Calculated properties

pristine ruthenium (0001) substrate, surface Ru atom (bonded to 9 Ru, and to Cl and Al of the adsorbate; level with the adsorbate-free surface's top heavy atom; one of 2 alike) beside intact adsorbed AlMeCl2, coverage 0.99 per nm² by r2SCAN ΔSCF on r2SCAN+rVV10 geometries (remark: its lab check passed, but had no case like this; at best metastable, as a reacted form is lower) => Ru 3d5/2 BE (vs. E_F, one-point calibration to experiment) 279.77 eV, Ru 3d5/2 chemical shift referenced to the substrate's own Ru 3d5/2 line -0.22 eV, initial-state component of the Ru 3d5/2 binding energy shift with respect to the substrate line -0.18 eV, screening component of the substrate-referenced ruthenium 3d5/2 binding-energy shift -0.04 eV